1. pristine Co(0001), reaction Ru(chd)(CO)3 → C9H7O3Ru* + H* (by C-H scission; Ru(chd)(CO)3 = tricarbonyl(1,3-cyclohexadiene)ruthenium), supercell area of 0.84 nm²: r2SCAN+rVV10 d<sub>TS</sub>(C–H) of the bond cleaved in the reaction 1.55 Å, lower bound on the magnitude of the imaginary vibrational frequency at the transition state 976 cm^-1, ZPE correction to the transition-state energy, relative to the separated reactants -0.28 eV
2. pristine Cu(111), reaction Ru(acac)2(CO)2 → C12H13O6Ru* + H* (by C-H scission; Ru(acac)2(CO)2 = bis(acetylacetonato)dicarbonylruthenium), supercell area of 1.48 nm²: r2SCAN+rVV10 d<sub>TS</sub>(C–H) of the bond cleaved in the reaction 1.52 Å, lower bound on the magnitude of the imaginary vibrational frequency at the transition state 1102 cm^-1
3. clean c-TaN(100), distorted, reaction Hf(OiPr)4 → C12H27HfO4* + H* (by C-H scission, on the surface's metal atoms; Hf(OiPr)4 = tetraisopropoxohafnium), supercell area of 1.54 nm²: r2SCAN+rVV10 (remark: a structure isn't fully relaxed; the ideal slab's distortion is peculiar to this cell) d<sub>TS</sub>(C–H) of the bond cleaved in the reaction 1.56 Å, lower bound on the magnitude of the imaginary vibrational frequency at the transition state 994 cm^-1, ZPE correction to the transition-state energy, relative to the separated reactants -0.11 eV